1. LiNbO3-type ZnSnO<sub>3</sub> (R3c): DFT-PBEsol (remark: doubtful) average Zn-site bond length (6 nearest neighbors) 2.151 angstrom